First-principles data

Formula, Space group, Method, Result
rhombohedral Cu1 Pd1 Y1 Zn1, R3m, DFT (r2SCAN), imaginary part of the interband dielectric function at 3 eV 8.6; imaginary part of the interband dielectric function at 5 eV 5.8
orthorhombic La2 P1 Pd2 Pt6, Amm2, DFT (r2SCAN), imaginary part of the interband dielectric function at 3 eV 13; imaginary part of the interband dielectric function at 5 eV 7.2
Ca3Rh3Zn8, Immm, DFT (r2SCAN), imaginary part of the interband dielectric function at 0.5 eV 115; imaginary part of the interband dielectric function at 0.75 eV 67; imaginary part of the interband dielectric function at 1 eV 39; imaginary part of the interband dielectric function at 1.25 eV 29; imaginary part of the interband dielectric function at 1.5 eV 25; imaginary part of the interband dielectric function at 2 eV 17
orthorhombic Ga1 Ni2 Sc2, Cmmm, DFT (r2SCAN), imaginary part of the interband dielectric function at 3 eV 13; imaginary part of the interband dielectric function at 5 eV 7.9
orthorhombic Cu3 Ni1 Sr2, Fmmm, DFT (r2SCAN), imaginary part of the interband dielectric function at 0.5 eV 29; imaginary part of the interband dielectric function at 0.75 eV 20; imaginary part of the interband dielectric function at 1 eV 18; imaginary part of the interband dielectric function at 1.25 eV 16; imaginary part of the interband dielectric function at 1.5 eV 17; imaginary part of the interband dielectric function at 2 eV 13
Y2TaB6, P6/mmm, DFT (r2SCAN), imaginary part of the interband dielectric function at 3 eV 12; imaginary part of the interband dielectric function at 5 eV 7.8
tetragonal Au2 O4 Pd1, P4/ncc, DFT (r2SCAN), imaginary part of the interband dielectric function at 0.5 eV 13; imaginary part of the interband dielectric function at 0.75 eV 5.3; imaginary part of the interband dielectric function at 1 eV 6.9; imaginary part of the interband dielectric function at 1.25 eV 6.6; imaginary part of the interband dielectric function at 1.5 eV 12; imaginary part of the interband dielectric function at 2 eV 7.6
tetragonal VSi2 (vanadium disilicide), I4/mmm, DFT (r2SCAN), imaginary part of the interband dielectric function at 3 eV 16; imaginary part of the interband dielectric function at 5 eV 31
orthorhombic B3 Zr2, Cmcm, DFT (r2SCAN), imaginary part of the interband dielectric function at 3 eV 14; imaginary part of the interband dielectric function at 5 eV 9.5
tetragonal Ga2 La1 Ru2, I4/mmm, DFT (r2SCAN), imaginary part of the interband dielectric function at 3 eV 12; imaginary part of the interband dielectric function at 5 eV 8.0
tetragonal Bi1 In1 Sn2, I4/mmm, r²SCAN+rVV10, imaginary part of the interband dielectric function at 0.5 eV 107; imaginary part of the interband dielectric function at 0.75 eV 105; imaginary part of the interband dielectric function at 1 eV 56; imaginary part of the interband dielectric function at 1.25 eV 30; imaginary part of the interband dielectric function at 1.5 eV 23; imaginary part of the interband dielectric function at 2 eV 12
tetragonal Ga7 Sr2 Zn1, P-4m2, DFT (r2SCAN), imaginary part of the interband dielectric function at 0.5 eV 45; imaginary part of the interband dielectric function at 0.75 eV 24; imaginary part of the interband dielectric function at 1 eV 18; imaginary part of the interband dielectric function at 1.25 eV 18; imaginary part of the interband dielectric function at 1.5 eV 21; imaginary part of the interband dielectric function at 2 eV 31